first reaction intermediate formed when HF breaks the In-As bond of In(OH)$_2$(H$_2$O)-AsH$_2$ (a model cluster for InAs) in water, 2 further explicit waters, etchant at 1 mol/L, a path on which the metal first binds the new group; at this point: with the bond whole and a new group other than water on the metal / B3LYP-D4/C-PCM / In-As distance (bond to the leaving group) 2.583 Å / In-F distance (new bond) 2.094 Å / angle between the new bond and the bond to the leaving group 116 degrees